DFT results

According to r²SCAN, Th3Rh (Pnma) has a net magnetization of 0.00 μB per atom.

At the r²SCAN level, yttrium platinum antimonide (Pnma, no. 62) shows a net magnetization of 0.00 μB per atom.

According to r²SCAN, Ca3Pt2 (R-3) has a net magnetization of 0.00 μB per atom.

At the r²SCAN level, Na2Si2O5 (P21/c) shows a net magnetization of 0.00 μB per atom.

At the PBE level, NbRh4 (I4/m, no. 87) shows a net magnetization of 0.00 μB per atom.

According to r²SCAN, La3MgAlS7 (P63, no. 173) has a net magnetization of 0.00 μB per atom.

According to r²SCAN, Ba2ZnSb (Fm-3m) has a net magnetization of 0.00 μB per atom.

According to HSE06+D3, beta-zirconium chloronitride has a net magnetization of 0.00 μB per atom.